Computed values

Te (P4/mmm, No. 123) by PBEsol -> D(E) averaged from about 0.4 eV below to about 0.4 eV above EF 0.571 states/eV per atom
half-Heusler MgPtSb (F-43m), neutral Pt vacancy, 24-atom cell, from the pure elements by PET-MAD-S 1.6 (machine-learned potential) -> formation energy 1.76 eV
SnGeS₂ (Cm, No. 8), (010) facet, 3.9 Å thick by LDA -> E_vac − E_VBM 5.04 eV
L10 ZnNi by PBEsol -> cell parameter a 2.671 Å, cell length c 3.224 Å; vs lab value: a = 2.747, c = 3.19 Å (β1, CuAu (L1_0) type, at 50 at.% Ni, X-ray diffraction)
TiSSe, substitutional arsenic impurity at the sulfur site (As_S) in a sheet, dopant: As, 25% by PBE (remark: doubtful: the average over energy may be far from the value at the Fermi level itself, and can even change the other way) -> D(E) averaged from about 0.4 eV below to about 0.4 eV above EF 0.310 states/eV per atom
B2 FeAl, (110) facet, 4.0 Å thick by PBEsol -> work function Φ 4.47 eV
Ga₃InSe₄ (P3m1, No. 156) by HSE06@PBE -> calculated widest gap in the density of states around EF 1.233 eV, calculated gap between the highest occupied and lowest unoccupied levels 1.233 eV
wolframite-type TaScO₄, (001) facet, 5.1 Å thick by PET-MAD-S 1.6 (machine-learned potential) -> specific surface energy 1.38 J m⁻²
InAlB₄N₃P₃ (Cm, No. 8) by LDA -> D(E) averaged from about 0.4 eV below to about 0.4 eV above EF 0.131 states/eV per atom
FeCo4 (I4/mmm) by PBE -> cell parameter a 2.494 Å, cell length c 17.79 Å, calculated density 8.752 g/cm3, nearest-neighbor distance averaged over all atoms 2.463 Å, shortest interatomic contact 2.455 Å
NiAg3 (Pm-3m), (111) surface, 9.2 Å film by PBEsol (remark: doubtful: it includes the strain energy of another functional's geometry) -> specific surface energy 1.17 J m⁻²
Ag₂ClBr (R3̄m, No. 166), neutral bromine vacancy defect (Vac_Br), -1.5% biaxial strain in the (0001) plane (cubic {111}), 28-atom supercell, referenced to the pure elements by PBEsol (remark: doubtful: it includes the strain energy of another functional's geometry) -> formation energy 2.75 eV
TiAu4 (I4/m) by r2SCAN (remark: doubtful: it includes the strain energy of another functional's geometry) -> enthalpy of formation -0.28 eV per atom
SiTe₂, nanosheet by PBE -> cell parameter a 3.800 Å, distance between the outermost atomic planes 3.252 Å
YHO₂ (Pmn2₁, No. 31) by PBE -> cell parameter a 3.508 Å, b lattice parameter 4.873 Å, cell length c 5.494 Å, calculated density 4.311 g/cm3, nearest-neighbor distance averaged over all atoms 1.484 Å, average distance between Y and its 6 nearest neighbours 2.309 Å
SeS (P4/mmm, No. 123), (001) facet, 16.5 Å thick by vdW-DF2 (remark: doubtful: it includes the strain energy of another functional's geometry) -> specific surface energy -0.08 J m⁻²